Crystal; Space group; Functional; Remark; top zone-centre optical mode [cm^-1]
triclinic Rb₄B₉S₉; P1̄, triclinic; DFT (r2SCAN); without LO-TO splitting; 1017
trigonal Zn₄B₂S₆O₂₅; P3̄, trigonal; DFT (r2SCAN); without LO-TO splitting; 1444
γ-trititanium pentoxide; -; PBEsol+U; without LO-TO splitting; 739
monoclinic MnV₂(PO₄)₃; C2/c, monoclinic; r2SCAN+U; "has imaginary modes; without LO-TO splitting"; 1073
monoclinic Ba₃Hf₂VO₉; C2/m, monoclinic; r2SCAN+U; without LO-TO splitting; 797
hexagonal Tb₃FeAlS₇; P6₃, hexagonal; DFT (r2SCAN); without LO-TO splitting; 484
rhombohedral Ga₂AlCrO₆; R3, rhombohedral; r2SCAN+U; without LO-TO splitting; 711
Ca4NiO6; R-3c; r2SCAN+U; without LO-TO splitting; 579
monoclinic lanthanum dititanate (La₂Ti₂O₇); P2₁, monoclinic; DFT (r2SCAN); without LO-TO splitting; 795
rhombohedral GaAlAsP; R3m, rhombohedral; DFT (r2SCAN); without LO-TO splitting; 427
InSbSe; Cm; r2SCAN+rVV10; without LO-TO splitting; 202
orthorhombic LaTiAsO₂; Cmcm, orthorhombic; DFT (r2SCAN); without LO-TO splitting; 632